First-principles data

Ta$_3$BiN$_4$O$_4$ (Cm) by r²SCAN → average nearest-neighbor distance at the 6-coordinate Bi site 2.144 Å
Ge$_3$Bi$_2$Se$_3$Te$_3$ (C2/m) by PBEsol → average nearest-neighbor distance at the 6-coordinate Bi site 2.976 Å
Ge$_2$Bi$_2$STe$_4$ (Cm) by r²SCAN → average nearest-neighbor distance at the 6-coordinate Bi site 3.101 Å
ordered Ta$_{0.25}$Nb$_{0.75}$Bi (C2) by PBEsol → average nearest-neighbor distance at the 6-coordinate Bi site 2.860 Å